Simulation summary

Task: estimate the vdW-DF3-opt1 result for Br incorporated on the Se sublattice (Br_Se) (next to 3 Ta) in trigonal ZrTaSe4 (P-3m1, No. 164) (1 out of 16).
Answer: substitution energy -0.61 eV